Computed values

When CdZn7O8 (P3m1) is calculated with r2SCAN, the lattice constant a is 3.273 Å, the length of lattice vector c is 21.38 Å, the calculated density is 5.846 g/cm3 and the mean nearest-neighbour (NN) spacing is 1.984 Å.
When Co2TiCu2 (R-3m) is calculated with SevenNet-0 (machine-learned potential), the V/N is 12.5 Å³ per atom.
When Al2TeS4 (C2/m) (+3% shear strain between [010] and [100]) is calculated with LDA, the theoretical band gap is 1.45 eV.
We ran PBEsol on Ti2MnIr2NiAl2 (P-4m2) and found that its C33 is 301.3 GPa, its C44 is 127.1 GPa, its Poisson's ratio (Hill) is 0.306, its longitudinal acoustic velocity (polycrystalline average) is 5.883 km s⁻¹, its transverse elastic wave velocity in the polycrystal is 3.112 km s⁻¹ and its Debye characteristic temperature from elastic data is 438.1 K.